With DFT (r2SCAN), we obtain for CoPdNi (space group P3m1) a density of states within about 0.4 eV of the Fermi energy of 1.003 states/eV per atom, a spin polarization near the Fermi level of -70.20 % and a largest local spin magnetic moment μ_spin of 2.089 μB. Calculations on ordered Ba₁.₅Sr₀.₅Sb (space group Immm) with optB88-vdW yield a density of states within about 0.4 eV of the Fermi energy of 0.442 states/eV per atom, a Voigt–Reuss–Hill shear modulus of 15.33 GPa, a VRH Young's modulus of 38.57 GPa and a Γ-point frequency of the computational cell's topmost phonon branch of 116.0 cm-1. With DFT (LDA), we obtain for BaAsP (space group P6/mmm) (2:2 superlattice) a density of states within about 0.4 eV of the Fermi energy of 0.452 states/eV per atom. Calculations on TaWMo₂As₄ (space group Pmm2) with MS2 yield a density of states within about 0.4 eV of the Fermi energy of 0.489 states/eV per atom.